HISS run on NaBHfO4 (No. 82) finished: effective mass of electrons = 0.60 m_e
GFN1-xTB (tight binding) run on B4N3P (No. 8), -1% biaxial strain in the (001) plane finished: calculated direct gap E_g,dir = 3.545 eV
OFR2 run on Ge2Bi2S2Te3 (No. 160) (remark: doubtful: it includes the strain energy of another functional's geometry) finished: ΔH_f = -0.16 eV/atom
HLE17 run on HgCs2GeSe4 (No. 121), -2.4% uniaxial strain along [110] finished: calculated direct gap E_g,dir = 2.208 eV